DFT results

Crystal	Case	Functional	Remark	Result
decomposition of surface-bound RuCl2(CO)2 to surface-bound RuCl2(CO) and CO on aluminum-terminated RuAl(100)	-	rev-vdW-DF2	this method puts whole depositions too far uphill	ΔE_r (each adsorbed species calculated separately) 0.82 eV
clean Ru(0001) surface	reaction Ta(NMe2)5 → Ta(NMe2)4* + NMe2* (Ta(NMe2)5 = pentakis(dimethylamido)tantalum), supercell area of 1.01 nm²	optB88-vdW//r2SCAN+rVV10	not checked against measurements	adsorbed-product state energy with respect to the isolated reactants -2.53 eV
dissociation of adsorbed SiF4 into adsorbed SiF3 and F on Si-precovered Ir(211) (16.4 Si atoms per nm²)	A = 1.09 nm²	optB88-vdW//rev-vdW-DF2	not checked against measurements; the surface itself rearranges; the layer rearranges into a lower form than its reference; the layer is metastable	ΔE_r (each adsorbed species calculated separately) -0.72 eV
elementary step TiHCl3* + * → TiCl3* + H* on Al3Ti(110) with Al termination	-	r2SCAN+rVV10//rev-vdW-DF2	this method puts whole depositions too far uphill; may include the slab's own magnetism	ΔE_r (each adsorbed species calculated separately) 0.30 eV